clean TiN(100) surface, reaction [C4H10O3P]* + Mo(CO)6 → [C4H10O3P]Mo(CO)5* + CO at a full inhibitor layer of butylphosphonic acid (bound by BuPO3H2 → PC4H10O3* + ½ H2; 5.6 per nm²), less one molecule per cell,, 1.78 nm² periodic slab model; optB88-vdW//r²SCAN+rVV10 (remark: not checked against measurements; from a constrained structure, not a true saddle; its electronic state is in doubt); activation energy from the adsorbed state: 3.93 eV
amorphous HfO2 with 6.7 OH per nm², trichloro(cyclopentadienyl)hafnium adsorbed on a full inhibitor layer of acetic acid (bound by AcOH + OH* → C2H3O2* + H2O; 6.7 per nm²), 1.19 nm² cell; transition-state theory on HSE06-D3(BJ)//r²SCAN+rVV10 (remark: not checked against measurements; one patch of a glass that a learned potential made; with estimated vibrations); molecular desorption activation energy from the local Arrhenius slope at 250 °C: 1.16 eV; log10 of the molecular desorption rate constant in s⁻¹ at 150 °C: 5.9; log10 of the molecular desorption rate constant in s⁻¹ at 250 °C: 8.6; log10 of the molecular desorption rate constant in s⁻¹ at 350 °C: 10.4